Calculations on HfI4 on clean CoSi2(111) with a Si-Co-Si trilayer termination (coverage 0.91 per nm², reacted: split into HfI3 (on Co and Si) and I (on Co and Si), 1 Hf-I bond opened) with rev-vdW-DF2 (remark: not checked against measurements; other products may be lower) yield an E_ads for reactive adsorption from the gas phase (negative if exothermic) of -2.43 eV. Calculations on Ir(111) with adsorbed CH2 and no other surface species or termination layer (coverage 0.98 per nm², reacted: split into CH (on Ir) and H (on Ir), 1 C-H bond opened) with r2SCAN+rVV10 (remark: this method missed its lab check; other products may be lower) yield an E_ads for reactive adsorption from the gas phase (negative if exothermic) of -4.93 eV. Calculations on TaCl5 adsorbed on dried amorphous SiO2, with strained, exposed Si and 1.4 free OH per nm² (coverage 0.69 per nm², reacted: its Ta on 1 O, 1 of its Cl on 1 Si, inserted into a surface bond, and in the surface 1 Si-O bond opened) with ωB97M-V//r2SCAN+rVV10 (remark: the same calculation in r2SCAN+rVV10 missed its lab check; one small patch, and a learned potential made the glass; the surface is metastable, as it has a lower form; other products may be lower) yield an E_ads for reactive adsorption from the gas phase (negative if exothermic) of -2.18 eV. Calculations on HI adsorbed on β-Si3N4(0001) with 6.0 NH2 and 6.0 NH per nm² (coverage 0.67 per nm², reacted: split into I (unbound) and H (on N), 1 I-H bond opened) with ωB97M-V//r2SCAN+rVV10 (remark: not checked against measurements; other products may be lower) yield an E_ads for reactive adsorption from the gas phase (negative if exothermic) of -1.18 eV.